Computed values

[r2SCAN meta-GGA] tetragonal ZrSiSb (space group #139): magnetic moment = 0.0 Bohr magnetons per atom
[r2SCAN meta-GGA] orthorhombic Tb6InSi2 (space group #71) (remark: 4f moments left out): magnetic moment = 0.0 Bohr magnetons per atom
[r2SCAN+U] triclinic Ti5W7O20(PO4)8 (space group #2) (remark: the magnetic order is undecided): magnetic moment = 0.0 Bohr magnetons per atom
[HSE06+D3] monoclinic InNHCl (space group #14): magnetic moment = 0.0 Bohr magnetons per atom